Within HSE, C on Si's site in β-Si3N4 (P63/m) (net spin 1 μB at charge +1 and 0 μB at charge 0) (remark: from an extrapolated curve; such values missed their lab check) is found to have a Franck–Condon energy EFC in final charge state +1, from the ground-state geometry of initial charge state 0 of 1.25 eV.
Interstitial H in 3C-SiC (F-43m) (net spin 1 μB at charge 0 and 0 μB at charge -1, in a metastable form at charge 0) was studied in HSE (remark: one charge is never the lowest (negative U); such values missed their lab check), where its Franck–Condon energy EFC in final charge state 0, from the ground-state geometry of initial charge state -1 equals 0.51 eV, its Huang–Rhys factor in charge state 0, starting from the geometry of charge state -1 equals 7.4, its accepting-mode phonon energy ħΩ for charge state 0, along the 0/-1 configuration coordinate equals 65 meV, its Franck–Condon energy EFC in final charge state -1, from the ground-state geometry of initial charge state 0 equals 0.50 eV, its Huang–Rhys factor in charge state -1, starting from the geometry of charge state 0 equals 7.0 and its accepting-mode phonon energy ħΩ for charge state -1, along the 0/-1 configuration coordinate equals 65 meV.
Cl replacing O in cubic Y2O3 (No. 206) (spin state with total moment 0 μB for defect charge +1 and 1 μB for defect charge 0) was studied in r²SCAN (remark: such values missed their lab check), where its Franck–Condon energy EFC in final charge state +1, from the ground-state geometry of initial charge state 0 equals 1.24 eV, its Huang–Rhys factor in charge state +1, starting from the geometry of charge state 0 equals 33, its accepting-mode phonon energy ħΩ for charge state +1, along the +1/0 configuration coordinate equals 32 meV and its accepting-mode phonon energy ħΩ for charge state 0, along the +1/0 configuration coordinate equals 33 meV.
Within r²SCAN, vanadium (V, which isn't a vacancy) on Ga's site in beta-Ga2O3 (C2/m) (on the Ga site with 6 O neighbours at a mean 2.00 Å, net spin 1 μB at charge +1 and 2 μB at charge 0) (remark: such values missed their lab check) is found to have a Franck–Condon energy EFC in final charge state +1, from the ground-state geometry of initial charge state 0 of 0.88 eV, a Huang–Rhys factor in charge state +1, starting from the geometry of charge state 0 of 15, an accepting-mode phonon energy ħΩ for charge state +1, along the +1/0 configuration coordinate of 54 meV, a Franck–Condon energy EFC in final charge state 0, from the ground-state geometry of initial charge state +1 of 0.90 eV, a Huang–Rhys factor in charge state 0, starting from the geometry of charge state +1 of 15 and an accepting-mode phonon energy ħΩ for charge state 0, along the +1/0 configuration coordinate of 52 meV.
C on Si's site next to F on O's site in alpha-quartz SiO2 (P3221) (net spin 0 μB at charge +1 and 1 μB at charge 0, in a metastable form at charge 0) was studied in r²SCAN (remark: such values missed their lab check), where its Franck–Condon energy EFC in final charge state +1, from the ground-state geometry of initial charge state 0 equals 2.49 eV, its Huang–Rhys factor in charge state +1, starting from the geometry of charge state 0 equals 46, its accepting-mode phonon energy ħΩ for charge state +1, along the +1/0 configuration coordinate equals 50 meV, its Franck–Condon energy EFC in final charge state 0, from the ground-state geometry of initial charge state +1 equals 1.92 eV, its Huang–Rhys factor in charge state 0, starting from the geometry of charge state +1 equals 31 and its accepting-mode phonon energy ħΩ for charge state 0, along the +1/0 configuration coordinate equals 56 meV.
Co replacing Ga in zinc blende GaP (spin state with total moment 2 μB for defect charge 0 and 3 μB for defect charge -1) was studied in HSE (remark: depends on the cell's size; such values missed their lab check), where its Franck–Condon energy EFC in final charge state 0, from the ground-state geometry of initial charge state -1 equals 0.05 eV, its Huang–Rhys factor in charge state 0, starting from the geometry of charge state -1 equals 2.0, its accepting-mode phonon energy ħΩ for charge state 0, along the 0/-1 configuration coordinate equals 18 meV, its Franck–Condon energy EFC in final charge state -1, from the ground-state geometry of initial charge state 0 equals 0.06 eV, its Huang–Rhys factor in charge state -1, starting from the geometry of charge state 0 equals 2.2 and its accepting-mode phonon energy ħΩ for charge state -1, along the 0/-1 configuration coordinate equals 21 meV.
A pair made of Si replacing Al and a N vacancy in w-AlN (total magnetic moment 1 μB for q = -1 and 0 μB for q = -2, metastable configuration at q = -1) was studied in HISS (remark: one charge is never the lowest (negative U); such values missed their lab check), where its Franck–Condon energy EFC in final charge state -1, from the ground-state geometry of initial charge state -2 equals 1.22 eV, its Huang–Rhys factor in charge state -1, starting from the geometry of charge state -2 equals 24, its accepting-mode phonon energy ħΩ for charge state -1, along the -1/-2 configuration coordinate equals 45 meV, its Franck–Condon energy EFC in final charge state -2, from the ground-state geometry of initial charge state -1 equals 1.06 eV, its Huang–Rhys factor in charge state -2, starting from the geometry of charge state -1 equals 26 and its accepting-mode phonon energy ħΩ for charge state -2, along the -1/-2 configuration coordinate equals 35 meV.
S on O's site next to a vacancy of O in monoclinic HfO2 (P21/c) (on the O site with 3 Hf neighbours at a mean 2.08 Å and the O site with 3 Hf neighbours at a mean 2.08 Å, net spin 0 μB at charge +2 and 1 μB at charge +1, in a metastable form at charge +1) was studied in HSE (remark: it has rearranged away from the named sites; such values missed their lab check), where its Franck–Condon energy EFC in final charge state +2, from the ground-state geometry of initial charge state +1 equals 1.19 eV, its Huang–Rhys factor in charge state +2, starting from the geometry of charge state +1 equals 46, its accepting-mode phonon energy ħΩ for charge state +2, along the +2/+1 configuration coordinate equals 21 meV, its Franck–Condon energy EFC in final charge state +1, from the ground-state geometry of initial charge state +2 equals 0.96 eV, its Huang–Rhys factor in charge state +1, starting from the geometry of charge state +2 equals 37 and its accepting-mode phonon energy ħΩ for charge state +1, along the +2/+1 configuration coordinate equals 20 meV.
B replacing Be in wurtzite BeO (No. 186) (spin state with total moment 0 μB for defect charge +1 and 1 μB for defect charge 0) was studied in HSE (remark: one charge is never the lowest (negative U); such values missed their lab check), where its Franck–Condon energy EFC in final charge state +1, from the ground-state geometry of initial charge state 0 equals 3.83 eV.
Within HSE, Os replacing Ti in rutile TiO2 (spin state with total moment 2 μB for defect charge +2 and 3 μB for defect charge +1) (remark: depends on the cell's size; such values missed their lab check) is found to have a Franck–Condon energy EFC in final charge state +2, from the ground-state geometry of initial charge state +1 of 0.80 eV, a Huang–Rhys factor in charge state +2, starting from the geometry of charge state +1 of 16, an accepting-mode phonon energy ħΩ for charge state +2, along the +2/+1 configuration coordinate of 41 meV, a Franck–Condon energy EFC in final charge state +1, from the ground-state geometry of initial charge state +2 of 0.89 eV, a Huang–Rhys factor in charge state +1, starting from the geometry of charge state +2 of 18 and an accepting-mode phonon energy ħΩ for charge state +1, along the +2/+1 configuration coordinate of 42 meV.
Sb replacing Si in sinoite (Si2N2O) (total magnetic moment 1 μB for q = -2 and 0 μB for q = -3, metastable configuration at q = -3) was studied in DD-r2SCAN (remark: one charge is never the lowest (negative U); the same atoms are lower as another defect; such values missed their lab check), where its Franck–Condon energy EFC in final charge state -2, from the ground-state geometry of initial charge state -3 equals 1.36 eV, its Huang–Rhys factor in charge state -2, starting from the geometry of charge state -3 equals 34, its accepting-mode phonon energy ħΩ for charge state -2, along the -2/-3 configuration coordinate equals 35 meV, its Franck–Condon energy EFC in final charge state -3, from the ground-state geometry of initial charge state -2 equals 1.44 eV, its Huang–Rhys factor in charge state -3, starting from the geometry of charge state -2 equals 38 and its accepting-mode phonon energy ħΩ for charge state -3, along the -2/-3 configuration coordinate equals 33 meV.
Within HSE, a pair made of a C substitutional and a N substitutional in diamond-cubic Ge (total magnetic moment 0 μB for q = -1 and 1 μB for q = -2, metastable configuration at q = -1) (remark: it has rearranged away from the named sites; one charge is never the lowest (negative U); depends on the cell's size; such values missed their lab check) is found to have a Franck–Condon energy EFC in final charge state -1, from the ground-state geometry of initial charge state -2 of 0.08 eV, a Huang–Rhys factor in charge state -1, starting from the geometry of charge state -2 of 8.1, an accepting-mode phonon energy ħΩ for charge state -1, along the -1/-2 configuration coordinate of 10 meV, a Franck–Condon energy EFC in final charge state -2, from the ground-state geometry of initial charge state -1 of 0.10 eV, a Huang–Rhys factor in charge state -2, starting from the geometry of charge state -1 of 10 and an accepting-mode phonon energy ħΩ for charge state -2, along the -1/-2 configuration coordinate of 10 meV.
Within HSE, vanadium (V, which isn't a vacancy) on La's site in hexagonal La2O3 (P-3m1) (net spin 1 μB at charge +1 and 2 μB at charge 0) (remark: such values missed their lab check) is found to have a Franck–Condon energy EFC in final charge state +1, from the ground-state geometry of initial charge state 0 of 1.42 eV, a Huang–Rhys factor in charge state +1, starting from the geometry of charge state 0 of 33, an accepting-mode phonon energy ħΩ for charge state +1, along the +1/0 configuration coordinate of 40 meV, a Franck–Condon energy EFC in final charge state 0, from the ground-state geometry of initial charge state +1 of 1.42 eV, a Huang–Rhys factor in charge state 0, starting from the geometry of charge state +1 of 35 and an accepting-mode phonon energy ħΩ for charge state 0, along the +1/0 configuration coordinate of 36 meV.
Within HISS, a pair made of a Zn substitutional and a C interstitial in diamond cubic Si (total magnetic moment 0 μB for q = 0 and 1 μB for q = -1, metastable configuration at q = -1) (remark: it has rearranged away from the named sites; the same atoms are lower as another defect; one charge would lose its carrier to a band; from an extrapolated curve; such values missed their lab check) is found to have a Franck–Condon energy EFC in final charge state -1, from the ground-state geometry of initial charge state 0 of 0.11 eV and a Huang–Rhys factor in charge state -1, starting from the geometry of charge state 0 of 8.8.
Within r²SCAN, N replacing S in zinc blende ZnS (spin state with total moment 1 μB for defect charge 0 and 0 μB for defect charge -1) (remark: one charge would lose its carrier to a band; from an extrapolated curve; such values missed their lab check) is found to have a Franck–Condon energy EFC in final charge state 0, from the ground-state geometry of initial charge state -1 of 0.18 eV.
Within HSE, Cr replacing Cd in cubic CdTe (spin state with total moment 4 μB for defect charge 0 and 5 μB for defect charge -1) (remark: such values missed their lab check) is found to have a Franck–Condon energy EFC in final charge state 0, from the ground-state geometry of initial charge state -1 of 0.17 eV, a Huang–Rhys factor in charge state 0, starting from the geometry of charge state -1 of 21, an accepting-mode phonon energy ħΩ for charge state 0, along the 0/-1 configuration coordinate of 7 meV, a Franck–Condon energy EFC in final charge state -1, from the ground-state geometry of initial charge state 0 of 0.17 eV, a Huang–Rhys factor in charge state -1, starting from the geometry of charge state 0 of 21 and an accepting-mode phonon energy ħΩ for charge state -1, along the 0/-1 configuration coordinate of 7 meV.